{"formula": "CuNi2O3", "sg": "C2/c", "xc": "r2SCAN+U", "formation energy [eV/atom]": -1.1}
{"formula": "Ga₂GeTe₄", "sg": "P1, triclinic", "xc": "r2SCAN+rVV10", "formation energy [eV/atom]": -0.2}
{"formula": "GaZnPO", "sg": "P2, monoclinic", "xc": "r2SCAN+rVV10", "formation energy [eV/atom]": -0.9}
{"formula": "pyrochlore-type Sc₂Si₂O₇", "xc": "r²SCAN", "formation energy [eV/atom]": -3.4}
{"formula": "Be₄Nb₃TaB₄", "sg": "Pmm2, orthorhombic", "xc": "r²SCAN", "formation energy [eV/atom]": -0.7}
{"formula": "InAu₂YSe₅", "sg": "P1̄, triclinic", "xc": "r2SCAN+rVV10", "formation energy [eV/atom]": -0.8}
{"formula": "ScAuTe₃", "sg": "P2₁/m, monoclinic", "xc": "r2SCAN+rVV10", "formation energy [eV/atom]": -0.7}
{"formula": "CrFe3As3", "sg": "Pnma", "xc": "r2SCAN+rVV10", "formation energy [eV/atom]": -0.1}
{"formula": "In₂MgSiN₄", "sg": "P2₁/m, monoclinic", "xc": "r²SCAN", "formation energy [eV/atom]": -0.4}
{"formula": "MoNbCo₂S₆", "sg": "C2/m, monoclinic", "xc": "r2SCAN+rVV10", "formation energy [eV/atom]": -0.9}
{"formula": "InCu₃O₆", "sg": "Ia3̄, cubic", "xc": "r²SCAN", "formation energy [eV/atom]": -0.8}
{"formula": "In2MoO5", "sg": "C2/c", "xc": "r2SCAN+U", "formation energy [eV/atom]": -1.9}
{"formula": "Mn₄NaN₄", "sg": "I4/m, tetragonal", "xc": "r²SCAN", "formation energy [eV/atom]": -0.5}
{"formula": "LiTiC₂N₄", "sg": "R3̄m, rhombohedral", "xc": "r²SCAN", "formation energy [eV/atom]": -0.6}
{"formula": "VCrZn", "sg": "P4/nmm", "xc": "r²SCAN", "formation energy [eV/atom]": 0.0}
{"formula": "Sr₂TeO₅", "sg": "C2/c, monoclinic", "xc": "r²SCAN", "formation energy [eV/atom]": -2.3}